Q: What does r²SCAN give for SrCaCuGa (space group Amm2, #38)?
A: The C44 is 25.3 GPa, the C55 is 12.5 GPa and the C66 is 12.7 GPa.

Task: estimate the r²SCAN result for Sr₂RhIrIn₄ (space group Amm2, #38).
Answer: C11 101 GPa, C12 75.6 GPa, C13 33.1 GPa, C22 97.8 GPa, C23 37.1 GPa and C33 67.6 GPa

Task: estimate the r²SCAN result for AgSnF₆ (space group P1̄, #2).
Answer: C24 -9.8 GPa, C25 8.0 GPa, C26 -1.8 GPa, C34 8.6 GPa, C35 -5.7 GPa and C36 -2.1 GPa

Task: estimate the r²SCAN+rVV10 result for InSnF₃ (space group P2₁/m, #11) (remark: elastically unstable).
Answer: C46 -12.8 GPa

Task: estimate the r²SCAN result for V₂Cu (space group P2₁/m, #11).
Answer: C11 259 GPa, C12 94.7 GPa, C13 118 GPa, C22 285 GPa, C23 101 GPa and C33 276 GPa

Q: What does r²SCAN+rVV10 give for C9H8MgN2O6 (space group Cc)?
A: The C46 is 3.3 GPa.

Q: What does r²SCAN+rVV10 give for HfTiTe₄ (space group P2/m, #10)?
A: The C44 is 14.9 GPa, the C55 is 14.7 GPa, the C66 is 31.5 GPa, the C15 is 5.2 GPa, the C25 is -5.0 GPa and the C35 is 0.1 GPa.

Task: estimate the r²SCAN+rVV10 result for Li(NH₃)I (space group Cmc2₁, #36).
Answer: C44 5.6 GPa, C55 6.9 GPa and C66 5.3 GPa

Q: What does r²SCAN give for Li₃Zn₂SbO₆ (space group C2/m, #12)?
A: The C44 is 40.9 GPa, the C55 is 45.8 GPa, the C66 is 82.9 GPa, the C15 is 29.4 GPa, the C25 is -25.0 GPa and the C35 is 1.5 GPa.

Task: estimate the r²SCAN result for Mg₂Pd₆Te (space group P6̄2m, #189).
Answer: C11 187 GPa, C12 115 GPa, C13 97.9 GPa, C33 149 GPa and C44 38.3 GPa

Task: estimate the r²SCAN+rVV10 result for C₁₀H₁₃NO₂S (space group P1̄, #2).
Answer: C45 -1.3 GPa, C46 4.2 GPa and C56 -0.3 GPa

Task: estimate the r²SCAN+rVV10 result for C₂H₅CdN₃O₅S (space group P1̄, #2).
Answer: C11 54.5 GPa, C12 15.3 GPa, C13 29.4 GPa, C22 24.3 GPa, C23 20.1 GPa and C33 37.5 GPa

Q: What does r²SCAN+rVV10 give for Y4BiAs2Se (space group P2/m)?
A: The C44 is 64.4 GPa, the C55 is 64.9 GPa, the C66 is 52.6 GPa, the C15 is -21.2 GPa, the C25 is 19.9 GPa and the C35 is 0.7 GPa.

Q: What does r²SCAN give for Hf₂CSe MAX phase?
A: The C11 is 311 GPa, the C12 is 86.4 GPa, the C13 is 98.6 GPa, the C33 is 330 GPa and the C44 is 135 GPa.

Task: estimate the r²SCAN result for Ca₂Ag₃InSn₄ (space group P4̄m2, #115).
Answer: C11 82.3 GPa, C12 46.9 GPa, C13 37.9 GPa, C33 122 GPa, C44 20.3 GPa and C66 20.2 GPa

Q: What does r²SCAN give for SrMg₃Ga₂ (space group C2/m, #12)?
A: The C46 is -0.2 GPa.

Q: What does r²SCAN give for Sc₂Cu (space group Pnma, #62)?
A: The C44 is 49.7 GPa, the C55 is 14.4 GPa and the C66 is 50.9 GPa.

Q: What does r²SCAN give for SrRh₂B₂ (space group Fddd, #70)?
A: The C11 is 190 GPa, the C12 is 117 GPa, the C13 is 133 GPa, the C22 is 273 GPa, the C23 is 91.2 GPa and the C33 is 224 GPa.

Task: estimate the r²SCAN+rVV10 result for CoPd₂Se₆ (space group C2/m, #12) (remark: elastically unstable).
Answer: C11 58.8 GPa, C12 33.5 GPa, C13 27.8 GPa, C22 121 GPa, C23 59.1 GPa and C33 120 GPa

Task: estimate the r²SCAN result for NaNS₂O₄F₂ (space group P2₁/c, #14).
Answer: C44 11.2 GPa, C55 5.1 GPa, C66 7.4 GPa, C15 1.9 GPa, C25 0.4 GPa and C35 -1.6 GPa

Q: What does r²SCAN give for La₂CoAg (space group P2₁/m, #11)?
A: The C46 is -2.7 GPa.

Task: estimate the r²SCAN result for Y₂Co₂Al (space group C2/c, #15).
Answer: C11 137 GPa, C12 62.2 GPa, C13 62.7 GPa, C22 107 GPa, C23 62.9 GPa and C33 136 GPa

Q: What does r²SCAN give for Zr₃Pd₄Bi₄ (space group Pm, #6)?
A: The C44 is 30.4 GPa, the C55 is 32.5 GPa, the C66 is 36.1 GPa, the C15 is -1.2 GPa, the C25 is -16.8 GPa and the C35 is 9.6 GPa.

Q: What does r²SCAN give for LaIn2Ge (space group P4mm)?
A: The C11 is 113 GPa, the C12 is 33.4 GPa, the C13 is 40.9 GPa, the C33 is 67.6 GPa, the C44 is 40.1 GPa and the C66 is 44.4 GPa.